DFT (PBEsol) gives N-terminated rock-salt TiN(111), 7 atomic planes thick, sandwiched between MnP-type PtSi(010) (bottom/middle/top, surface cell ratio 3:13:3, ε_max = 2.8%, in-plane rotation of close-packed rows between adjacent crystals 1° (lower interface), 1° (upper interface)) (remark: the same calculation in r2SCAN missed its lab check; an idealized interface; a lower structure may exist) a Wad at the lower PtSi/TiN interface of 2.55 J/m2.
r²SCAN+rVV10//rev-vdW-DF2 predicts that H loss from SiHCl3* to give SiCl3* and H* on the Si-terminated (10-12) facet of TaSi2 already carrying 7.9 Si adatoms per nm² (A = 1.53 nm²) (remark: not checked against measurements) has a surface reaction energy ΔE, each adsorbate in its own cell of -0.27 eV.
r2SCAN meta-GGA predicts that the 14 non-hydroxyl O atoms (those within 4 Å of the defect) at interstitial H (charge +1; as a hydroxyl; nearest metals Ga at 2.4 Å, Ga at 2.6 Å, Ga at 2.8 Å, In at 3.1 Å and Zn at 3.1 Å) in amorphous In-Ga-Zn oxide (In:Ga:Zn = 2:1:1) (remark: not checked against measurements; a learned potential made the glass; without the cell's charged background, about 0.2 eV higher per unit of positive charge) has a mean O 1s binding energy shift in the initial-state approximation, relative to the same atoms without the defect of 0.07 eV.
DD-RSH-CAM gives Al-site vanadium in rhombohedral AlLaO3 (space group R-3c) (remark: this method missed its lab check) a highest stable defect charge state of 2 e and a lowest stable charge state of -1 e.
LAK ΔSCF on r²SCAN geometries predicts that an O atom (of a hydroxyl; neighbours Ga at 1.93 Å (which has 4 O), Ga at 2.17 Å (5 O); H at 0.971 Å; 0.97 Å from the defect) at interstitial H (charge +1; as a hydroxyl; nearest metals Ga at 2.4 Å, Ga at 2.7 Å, Ga at 2.7 Å, Ga at 3.4 Å and In at 3.5 Å) in amorphous InGaZnO_x (In/Ga/Zn molar ratio 2/3/1) (remark: a learned potential made the glass; without the cell's charged background, about 0.2 eV higher per unit of positive charge) has a core-electron binding energy shift ΔCEBE of O 1s from the O mean in the defect-free film of 2.27 eV.
B3LYP-D4/C-PCM gives the second intermediate in the aqueous cleavage of the Si-Ge bond of Si(OH)3-GeH3 (a cluster model of SiGe) by HF2⁻ with NH4⁺ (3 further explicit waters, etchant at 1 mol/L, its parts already together, associative path; at this point: with the bond broken and a new group on the center) a Si(central)–Ge(leaving) bond length of 4.254 angstrom, a Si–F bond distance (new bond) of 1.614 angstrom and a ∠(new bond, bond to LG) of 141 deg.
r²SCAN-D4/SMD//B3LYP-D4 predicts that the aqueous cleavage of the Si-Si bond of Si(OH)2-Si on an edge of a ten-atom cage cut from silicon and capped with H, as on a (100) face (a cluster model of silicon) by NH2O⁻ (3 further explicit waters, etchant at 1 mol/L, associative path) (remark: this method missed its lab check; in ωB97M-V/SMD it lies below a neighboring minimum, so is no barrier from that side) has a relative Gibbs energy of TS2 (Si-Si cleavage, 25 °C, separated reactants = 0) of -11.0 kJ mol⁻¹.
r²SCAN+rVV10 gives the reaction Si-O + NH3 → Si-NH2 + H-O of one molecule with one Si-O bond in amorphous La2Si2O7 (at one 1.71 Å bond picked as typical, with the attacked Si bonded to 4 O, and the leaving O to 2 Si and 1 La at angles of 88° and 127° to the bond) (remark: a learned potential made the glass; other bonds change too; includes a lasting rearrangement of the glass) a change in zero-point energy on forming the prereaction complex from the gas-phase molecule and the empty glass of 0.19 eV and a zero-point energy correction to the reaction energy (relative to the free gas and the empty glass) of 0.09 eV.
optB88-vdW on rev-vdW-DF2 geometries gives an ordered monolayer of the carboxylic acid C5H10O2 (R-COOH → RCOO* + H*, R = butyl, H* on a surface anion) on bare α-Al2O3(1-102) (remark: this kind of calculation missed its lab check) an optimal packing density in terms of energy per molecule, comparing 2.74 and 4.11 of 4.11 molecules/nm².
binary-encounter-Bethe (BEB) theory on G0W0 levels//ωB97X-D3(BJ) gives gaseous SiEt(OMe)2 (name: ethyldimethoxosilicon) (remark: not checked against measurements) a total ionization cross section at an incident electron energy of 50 eV of 17.7 Å², a total ionization cross section at an incident electron energy of 70 eV of 18.9 Å², a total ionization cross section at an incident electron energy of 100 eV of 18.5 Å², a total ionization cross section at an incident electron energy of 200 eV of 14.8 Å², a total ionization cross section at an incident electron energy of 500 eV of 8.72 Å² and a total ionization cross section at an incident electron energy of 1000 eV of 5.30 Å².
binary-encounter-Bethe (BEB) theory on G0W0 levels//ωB97X-D3(BJ) gives gaseous IF5 (name: iodine pentafluoride) (remark: not checked against measurements) a ⟨σ_ion v⟩ for Maxwellian electrons at kT_e = 2 eV of 2.3e-17 m³/s, a ⟨σ_ion v⟩ for Maxwellian electrons at kT_e = 3 eV of 4e-16 m³/s, a ⟨σ_ion v⟩ for Maxwellian electrons at kT_e = 5 eV of 4.7e-15 m³/s and a ⟨σ_ion v⟩ for Maxwellian electrons at kT_e = 10 eV of 3.9e-14 m³/s.
optB88-vdW//rev-vdW-DF2 gives the reaction Al(C2H5)3* → Al(C2H5)2* + C2H5* on Al-terminated γ-TiAl(110) precovered with 2.9 CH3CH(CH3)O per nm² (1.37 nm² cell) (remark: the same calculation in rev-vdW-DF2 missed its lab check on clean surfaces' barriers; the saddle has no imaginary mode on a rigid slab; any barrier to entering the layer is left out) an ETS relative to the gas-phase reactant of -1.06 eV.